Calculated properties

crystal  symmetry  system  method  result
GaB4P5  R3m  neutral H interstitial, 30-atom cell  r²SCAN-L  DOS within ~0.4 eV of E_F 0.086 states/eV per atom
TaW₃S₃Se₅  No. 6  -  r²SCAN+D3(BJ)  DOS within ~0.4 eV of E_F 0.280 states/eV per atom
Sc₂Pd₂Ag  No. 127  neutral interstitial B atom (Bᵢ), simulation box of 30 atoms  r²SCAN  DOS within ~0.4 eV of E_F 0.576 states/eV per atom
Mg6Zr3Sc5  Amm2  -  PBEsol  DOS within ~0.4 eV of E_F 0.847 states/eV per atom
TiMnCu₄Ga₂  No. 123  Ag replacing Ti (Ag_Ti), site fraction 1/4  r²SCAN+rVV10  DOS within ~0.4 eV of E_F 0.357 states/eV per atom; spin polarisation near the Fermi level -0.78 %; M_tot per cell 16.45 Bohr magnetons; max. atomic spin moment m_s 3.941 Bohr magnetons
TiTaGe  No. 139  -  PBEsol  DOS within ~0.4 eV of E_F 0.615 states/eV per atom
Ti₃Pt₂Ga  No. 123  Ge replacing Ga (Ge_Ga), site fraction 1/4  PBEsol  DOS within ~0.4 eV of E_F 0.907 states/eV per atom
Ca₆Pt₅Ag  No. 65  -  HSE06  DOS within ~0.4 eV of E_F 0.196 states/eV per atom